First-principles data

With r²SCAN+rVV10, we obtain for Pb<sub>3</sub>TiO<sub>8</sub> (lead titanium oxide) (P2/c) a D<sub>calc</sub> of 8.79 g/cm³, an energy relative to the most stable decomposition products of 4 meV/atom and a cohesive energy per atom of 4.70 eV per atom. With DFT-HSE06, we obtain for (C2F4)5(C2IF3) (P1) a theoretical minimum direct band gap of 4.97 eV and a theoretical band gap including spin-orbit coupling of 4.93 eV. With DFT-HSE06, we obtain for NbO(AsO<sub>4</sub>) (P4/n) a formation energy of -2.00 eV per atom. Calculations on Mg<sub>8</sub>Ni<sub>15</sub>PdO<sub>24</sub> (magnesium nickel palladium oxide) (Cmm2) with r²SCAN+U yield a maximum local magnetic moment of 1.67 μB and a saturation magnetic polarisation J<sub>s</sub> of 0.00 T.